Formula, Symmetry, System, Functional, Remark, Result
ZrTaGa4Al6, "I-42m, No. 121", -, r2SCAN, -, electronic DOS in a window of about ±0.4 eV centered on the Fermi energy 0.377 states/eV per atom; highest Gamma-point phonon wavenumber of the calculated cell 353.2 cm-1
YNiIn2, "Cmcm, No. 63", -, r2SCAN, -, electronic DOS in a window of about ±0.4 eV centered on the Fermi energy 0.436 states/eV per atom
Ti2MoRuN2, "Imm2, No. 44", -, HSE06, -, electronic DOS in a window of about ±0.4 eV centered on the Fermi energy 0.369 states/eV per atom
Rh3Pd3Zn3InGa2, "Cmm2, No. 35", at 4 GPa, r2SCAN, -, electronic DOS in a window of about ±0.4 eV centered on the Fermi energy 0.320 states/eV per atom
ScZrRuCu, Imm2, -, N12, -, electronic DOS in a window of about ±0.4 eV centered on the Fermi energy 0.692 states/eV per atom
TaNb3C4, "I4/mmm, No. 139", -, SCAN, -, electronic DOS in a window of about ±0.4 eV centered on the Fermi energy 0.342 states/eV per atom
HfTiZn2, "P4/mmm, No. 123", -, LDA, -, electronic DOS in a window of about ±0.4 eV centered on the Fermi energy 0.874 states/eV per atom
Zr4TiNbN6, "P3m1, No. 156", -, LDA+SOC, -, electronic DOS in a window of about ±0.4 eV centered on the Fermi energy 0.365 states/eV per atom
CrRh2Sn, "I4/mmm, No. 139", -, LDA, -, electronic DOS in a window of about ±0.4 eV centered on the Fermi energy 0.691 states/eV per atom; maximum site-projected spin moment 2.625 μB
Rb2In2PbSn, "P4mm, No. 99", -, HSE06, doubtful, electronic DOS in a window of about ±0.4 eV centered on the Fermi energy 0.211 states/eV per atom
Ag2CdPbO4, "I-42m, No. 121", -, AM05, -, electronic DOS in a window of about ±0.4 eV centered on the Fermi energy 0.453 states/eV per atom
Ti2Nb2SeS, Imma, +3.38% shear strain between [010] and [001], LDA, -, electronic DOS in a window of about ±0.4 eV centered on the Fermi energy 0.626 states/eV per atom; elastic strain energy 2.417 meV/atom; stress in shear 1.322 GPa
NbMo4, P-1, -, optB88-vdW, -, electronic DOS in a window of about ±0.4 eV centered on the Fermi energy 0.567 states/eV per atom
Pd6In3Hf2Ga, "Cmmm, No. 65", -, r²SCAN+SOC, -, electronic DOS in a window of about ±0.4 eV centered on the Fermi energy 0.344 states/eV per atom
Sc2HfZrTi4Sb4, "Amm2, No. 38", -, MS0, -, electronic DOS in a window of about ±0.4 eV centered on the Fermi energy 0.785 states/eV per atom
Pd6Au2Zn3Cd, "I4mm, No. 107", -, r²SCAN+rVV10, -, electronic DOS in a window of about ±0.4 eV centered on the Fermi energy 0.233 states/eV per atom